DFT results

crystal, case, functional, remark, O 1s core-level shift (CLS) from the mean O binding energy in the pristine film [eV]
amorphous InGaZnO4, "O atom (neighbours Ga at 1.89 Å (which has 4 O), Zn at 2.01 Å (4 O), Zn at 2.11 Å (4 O), In at 2.17 Å (5 O); 2.4 Å from the defect) at an O vacancy holding one H (charge +1; as H on metal; the missing O was bonded to 2 In and 1 Zn; nearest metals In at 2.1 Å, In at 2.1 Å, Zn at 2.3 Å, Ga at 2.9 Å and Zn at 3.1 Å)", LAK ΔSCF on r2SCAN geometries, "not checked against measurements; a learned potential made the glass; the structure isn't a minimum in HSE06; without the cell's charged background, about 0.2 eV higher per unit of positive charge", 0.65